compound; space group; theory; calculated band gap [eV]
Pb₆ZnS₂Se₅; R3m; HSE06; 1.33